First-principles data

Σ5 (310)[001] symmetric tilt coincidence-site-lattice boundary in CsCl-type RhAl with Cl occupying the Al site, A = 0.84 nm² per solute; RPBE (remark: not checked against measurements; the solute relaxes over 1 Å off that site); segregation energy from a substitutional site in bulk RhAl (negative if bound) (most stable site): -1.90 eV